Calculated properties

intermetallic MnCo5Tl6 (Cmmm) ((001) plane strained biaxially by +1%) was studied in MACE-MPA-0 (machine-learned potential), where its strain energy equals 0.740 meV atom⁻¹ and its average in-plane stress (tensile positive) equals 0.692 GPa.

Within DFT-r2SCAN, Na2BaSrB2O6 (Cm) ((100) plane strained biaxially by +1%) is found to have a strain energy of 0.987 meV atom⁻¹ and an average in-plane stress (tensile positive) of 1.403 GPa.